DFT results

r2SCAN+rVV10 run on unsupported 12-cation-layer Hf₀.₅Zr₀.₅O₂ (100) slab cleaved from the monoclinic P21/c phase, Hf planes alternating with Zr planes, no capping or adsorbates (remark: this method missed its lab check) finished: relative change in interlayer spacing from the bulk value for cation layers 1 and 2 (layer 1 at the surface, mean of the two faces) = -2.1 %, relative change in interlayer spacing from the bulk value for cation layers 2 and 3 (layer 1 at the surface, mean of the two faces) = 0.2 %, relative change in interlayer spacing from the bulk value for cation layers 3 and 4 (layer 1 at the surface, mean of the two faces) = -0.2 %, relative change in interlayer spacing from the bulk value for cation layers 4 and 5 (layer 1 at the surface, mean of the two faces) = 0.1 %, relative change in interlayer spacing from the bulk value for cation layers 5 and 6 (layer 1 at the surface, mean of the two faces) = 0.0 %, relative change in interlayer spacing from the bulk value for cation layers 6 and 7 (layer 1 at the surface, mean of the two faces) = 0.0 %